Computed values

PET-MAD, in a cluster expansion on structures that the potential relaxed and DFT didn't run on Sc2TiO5 (P21/c), pair: Sc Ti finished: ordering energy from an MLIP-based cluster expansion = 28 meV per atom
PET-MAD, in a cluster expansion on structures that the potential relaxed and DFT didn't run on Ag₅MgBeAl₅Te₁₂ (C2, #5), pair: Be Mg finished: ordering energy from an MLIP-based cluster expansion = -4 meV per atom